With r2SCAN, we obtain for a sheet of HgAu2SiS4 an ionization potential (IP) of 5.72 eV. Calculations on a sheet of Al4TeSe2S (+2% uniaxial strain in its plane, at right angles to a shortest lattice vector) with PBEsol (remark: doubtful) yield an ionization potential (IP) of 5.30 eV. Calculations on an ultrathin sheet of GST124 (GeSb2Te4) with PBE yield an ionization potential (IP) of 4.79 eV. With HSE06@PBE, we obtain for an ultrathin sheet of Ga2SeS (biaxial strain ε_∥ = +1%) an ionization potential (IP) of 6.43 eV.